DFT results

Compound	Space group	System	Functional	Remark	Result
FeGeSi	#69	-1.5% isotropic strain within the (001) plane	PBEsol	-	density of states within about 0.4 eV of the Fermi level 0.448 states/eV per atom; largest spin moment on one atom 1.083 μB; energy relative to the unstrained cell 7.389 meV/atom; mean in-plane stress, positive in tension -6.180 GPa
W3NbS8	P-6m2	-1.5% biaxial strain in the (0001) plane	r2SCAN+rVV10	doubtful	density of states within about 0.4 eV of the Fermi level 0.180 states/eV per atom
Ti<sub>7</sub>HfN<sub>8</sub>	#10	-1.5% isotropic strain within the (100) plane	LDA	-	density of states within about 0.4 eV of the Fermi level 0.370 states/eV per atom; energy relative to the unstrained cell 8.915 meV/atom; mean in-plane stress, positive in tension -10.34 GPa
ζ-Zn<sub>13</sub>Fe	-	-	PBEsol	-	density of states within about 0.4 eV of the Fermi level 0.296 states/eV per atom
Sr<sub>2</sub>BaGe<sub>3</sub>O<sub>9</sub>	#123	+4.5% isotropic strain within the (110) plane	PBEsol	-	density of states within about 0.4 eV of the Fermi level 0.204 states/eV per atom; energy relative to the unstrained cell 48.86 meV/atom; mean in-plane stress, positive in tension 14.20 GPa
W<sub>2</sub>MoS<sub>9</sub>	#65	-	WC	-	density of states within about 0.4 eV of the Fermi level 0.615 states/eV per atom
MoWCr<sub>2</sub>N<sub>4</sub>	#156	-3.6% isotropic strain within the (0001) plane	PBE	doubtful	density of states within about 0.4 eV of the Fermi level 0.547 states/eV per atom
Ga<sub>2</sub>NAs	#8	+0.5% isotropic strain within the (001) plane	vdW-DF-cx	-	density of states within about 0.4 eV of the Fermi level 0.082 states/eV per atom; energy relative to the unstrained cell 0.367 meV/atom; mean in-plane stress, positive in tension 0.779 GPa